Simulation summary

HSE06 on r²SCAN geometries predicts that an In atom (bonded to 5 O and 1 H; to 6 O without the defect; 2.00 Å from the defect) at an O vacancy holding one H (charge +1; as H on metal; the missing O was bonded to 2 In and 2 Zn; nearest metals In at 2.0 Å, Zn at 2.2 Å, In at 2.3 Å, Zn at 2.6 Å and In at 3.4 Å) in a-In–Ga–Zn–O with cation ratio In:Ga:Zn = 4:2:3 (remark: such values missed their lab check, which had only other elements; a learned potential made the glass) has a ¹¹⁵In NQCC (C_Q) of 158 MHz.
r²SCAN+rVV10 predicts that a free-standing (111) film of 5 cation layers cut from cubic P-43m ZrO2 (with 4 H2O taken up on each face per 45 Å² cell) (remark: not checked against measurements; the film left that phase as it relaxed, and what it became depends on the search; some molecules are loosely bound and turn easily; sensitive to the arrangement of H) has a relative change in interlayer spacing from the bulk value for cation layers 1 and 2 (layer 1 at the face with the higher vacuum level) of 2.6 %, a relative change in interlayer spacing from the bulk value for cation layers 2 and 3 (layer 1 at the face with the higher vacuum level) of 1.7 %, a relative change in interlayer spacing from the bulk value for cation layers 3 and 4 (layer 1 at the face with the higher vacuum level) of 1.6 % and a relative change in interlayer spacing from the bulk value for cation layers 4 and 5 (layer 1 at the face with the higher vacuum level) of 2.4 %.
DFT (r2SCAN) predicts that an O atom (of a hydroxyl; neighbours Zn at 2.10 Å (which has 4 O), In at 2.17 Å (5 O), In at 2.27 Å (5 O); H at 1.012 Å; 1.01 Å from the defect) at an O vacancy holding two H (charge +2; as one H on metal and a hydroxyl; the missing O was bonded to 3 In and 1 Zn; nearest metals Zn at 1.9 Å, In at 2.1 Å, In at 2.2 Å, In at 2.4 Å and In at 3.6 Å) in a-In–Ga–Zn–O with cation ratio In:Ga:Zn = 4:1:1 (remark: such values missed their lab check; a learned potential made the glass) has an oxygen-17 quadrupolar coupling C_Q of -3.26 MHz and a quadrupolar asymmetry parameter ηQ of 0.69.
r²SCAN on r²SCAN+rVV10 geometries predicts that a free-standing (111) film of 5 cation layers cut from polar orthorhombic (Pca21) HfO2 (polar axis c, with 3 H2O taken up on each face per 45 Å² cell) (remark: not checked against measurements; sensitive to the arrangement of H) has a vacuum level of the positively polarized surface relative to the negatively polarized surface of -2.10 eV.
PBEsol on HSE06 geometries predicts that Sc on Si's site in α-quartz SiO2 (P3221) (charge 0, spin 1/2, about C1 symmetry, nucleus: O with 1 Si at 1.67 Å and 1 Sc at 2.11 Å, with the most spin) (remark: HSE06, which gave the structure, may spread the hole too far) has a ¹⁷O A_iso of -17.9 MHz, a ¹⁷O anisotropic HFCC A_aniso (A∥ = A_iso + 2A_aniso) of -78.3 MHz, an electric quadrupole interaction constant eQV_zz/h of O-17 of -7.59 MHz and an integrated spin magnetization in the atom's Voronoi volume of 0.533 electrons.
RPBE ΔSCF on r²SCAN+rVV10 geometries gives a C atom (bonded to H, 2 C and Zr; one of 5 alike) of intact adsorbed ZrCp(NMe2)3 on bare RuAl(110) (coverage 1.00 per nm²) (remark: its lab check passed, but had no case like this; the hole is probably overscreened in this small cell; a charge-transfer final state, so the main line may lie higher) a BE(C 1s) relative to the Fermi edge with single-line experimental calibration of 284.89 eV.
r²SCAN+rVV10 predicts that MoOCl4/H(1 ML, fcc)/Ru(0001) (coverage 0.99 × 10¹⁴ cm⁻², molecular state) has a d_min(Cl_ads···Ru_surf), nonbonded of 3.48 Å, a largest Mo-Cl bond length change upon adsorption of 0.049 Å and a largest Mo-O bond length change upon adsorption of -0.005 Å.
a collision-limit estimate on r²SCAN-D4//PBE0-D3(BJ) predicts that the gas-phase reaction Mo(vinyl)F5 → MoF5 + vinyl (remark: not checked against measurements) has a log10 k∞ (s⁻¹), upper bound, 200 °C of 2.8, a log10 k∞ (s⁻¹), upper bound, 300 °C of 5.8 and a log10 k∞ (s⁻¹), upper bound, 400 °C of 7.8.